DFT results

Compound, Space group, System, Method, a_iso(¹⁷O) [MHz], Anisotropic ¹⁷O hyperfine coupling constant b (A∥ = a + 2b) [MHz], Quadrupolar coupling constant χ of oxygen-17 [MHz], Atomic spin population (Voronoi partitioning) [electrons]
monoclinic HfO2, P21/c, "Si on Hf's site next to W on Hf's site, charge 0, spin 1, about C1 symmetry, nucleus: O with 1 W at 2.05 Å and 2 Hf at 2.07 to 2.13 Å, 2.05 Å from the atom with the most spin", PBEsol on HSE06 geometries, 2.74, 2.04, -2.65, 0.064